Co3Ga2Mn3 [Pmmm], (001) surface, MnGa termination above 2 Co | r²SCAN | WF 4.58 eV
C4NbTi4 [I4/m], (110) surface, TiC termination above C | r²SCAN | WF 3.90 eV
Ga2NiZr [I4mm], (101) surface, 3 Zr termination above 2 Ni | r²SCAN | WF 3.90 eV
Sn3Ti5 [P63/mcm], (0001) surface, Ti3Sn3 termination above 2 Ti | r²SCAN | WF 4.44 eV
AuSi3Sr [I4mm], (001) surface, Au termination above 2 Si | r²SCAN | WF 4.58 eV
monoclinic STa6, (20-1) surface, 2 Ta termination above 2 Ta and Ta | r²SCAN | WF 3.87 eV
CsCl-type RuZr, (110) surface, RuZr termination above RuZr | r²SCAN | WF 4.19 eV
CaPdBN [P4/nmm], (100) surface, ending in CaPdBN over CaPdBN | r²SCAN | WF 3.23 eV
BiSe6Sn3 [P21/m], (001) surface, Se termination above Bi | r²SCAN+rVV10 | WF 4.50 eV
antiperovskite Fe3NNi, (110) surface, FeNiN termination above 2 Fe | r²SCAN | WF 4.28 eV
Au3Ca5 [I4/mcm], (101) surface, Ca termination above Au | r²SCAN | WF 2.78 eV
CuAuAl4 [P4/mmm], (101) surface, ending in Al over Al and CuAu | r²SCAN | WF 4.46 eV
Al3Th [P63/mmc], (0001) surface, Al3Th termination above Al3Th | r²SCAN | WF 3.84 eV
rock-salt lanthanum monobismuthide, (111) surface, a half-occupied layer of Bi termination above La | r²SCAN+rVV10 | WF 4.66 eV
CeCu2Ge2 [I4/mmm], (101) surface, a half-occupied layer of Ce termination above Cu | r²SCAN | WF 2.63 eV
NOZr6 [R32], (10-11) surface, Zr termination above O | r²SCAN | WF 3.10 eV
Cu2InSm [Fm-3m], (100) surface, 2 Cu termination above SmIn | r²SCAN | WF 3.94 eV
Ga5Mg2 [I4/mmm], (100) surface, 3 Ga termination above MgGa | r²SCAN | WF 4.40 eV
Nb5B6 [Cmmm], (021) surface, ending in half a plane of Nb over Nb, Nb, Nb and Nb | r²SCAN | WF 3.91 eV
B6Fe3Y4 [C2/m], (110) surface, a half-occupied layer of Y termination above Y, 2 B and Fe | r²SCAN | WF 2.72 eV
ErPdZn [P-62m], (0001) surface, Pd2Zn3 termination above Er3Pd | r²SCAN | WF 4.07 eV
AlCTi3 [Cmcm], (021) surface, a half-occupied layer of Ti termination above Al | r²SCAN | WF 4.03 eV
Ca2Ni7 [R-3m], (10-11) surface, Ni termination above Ca, Ni and Ca | r²SCAN | WF 3.18 eV
CaCoNiSi2 [I-4m2], (101) surface, Ca termination above Co | r²SCAN | WF 2.35 eV
Ga2Mg [P63/mmc], (0001) surface, Mg termination above Ga | r²SCAN | WF 3.41 eV
kagome Fe3Sn2, (0001) surface, Sn termination above Sn | r²SCAN | WF 4.54 eV
Hf5Al2C3 [R-3m], (0001) surface, ending in Hf over C | r²SCAN | WF 4.69 eV
W2MnB2 [P4/mbm], (110) surface, ending in half a plane of B over W | r²SCAN | WF 4.67 eV
Zr3Ga2 [P4/mbm], (110) surface, ending in half a plane of Ga over Zr | r²SCAN | WF 3.81 eV
ordered NiGe0.75Si0.25 [P21/m], (100) surface, 2 Ge termination above Ni | r²SCAN | WF 4.74 eV
Hf5S8 [R-3m], (0001) surface, a half-occupied layer of Hf termination above 4 S | r²SCAN | WF 3.55 eV
2H-silver nickel oxide [P63/mmc], (0001) surface, O termination above Ni | r²SCAN | WF 7.59 eV